r2SCAN predicts that Rh₄O₃ [#115] has a mean atomic volume of 11.6 Å^3/atom.
r2SCAN+rVV10 gives CuNbO3(CO2) [P4mm] a mean atomic volume of 14.2 Å^3/atom.